Simulation summary

Q: What does r²SCAN's bands fitted to HSE06's (with spin-orbit coupling) give for BaSiP₂ (C2/c, No. 15)?
A: The input bandgap (HSE06+SOC) is 1.42 eV.

Task: estimate the r²SCAN's bands fitted to HSE06's (with spin-orbit coupling) result for Tl₃VSe₄ (I-43m, No. 217).
Answer: input bandgap (HSE06+SOC) 2.22 eV